DFT results

crystal & system & functional & remark & photon energy at which the O K-edge absorption cross section first reaches 0.25 Mb [eV] & center of mass of the O K-edge XAS spectrum between 528 and 548 eV [eV] & O K-edge XANES peak energy (peak 1 of 4) [eV] & O K-edge XAS peak position (peak 2 of 4) [eV] & energy of the 3rd of 4 peaks in the O K-edge XAS spectrum [eV] & X-ray absorption peak energy Ep (O K edge, 4th of 4 peaks) [eV] \\
\hline
InGaZnO4 with an amorphous structure & O atom (neighbours Zn at 1.96 Å (which has 4 O), In at 2.10 Å (6 O), In at 2.11 Å (6 O), Zn at 2.25 Å (5 O)), quenched sample no. 8, free of defects, convolved with a 1 eV broadening function, energies calibrated on the observed peak of ZnO & r²SCAN with a full core hole & such values missed their lab check; a learned potential made the glass & 531.55 & 538.81 & 533.5 & 538.4 & 541.7 & 544.7 \\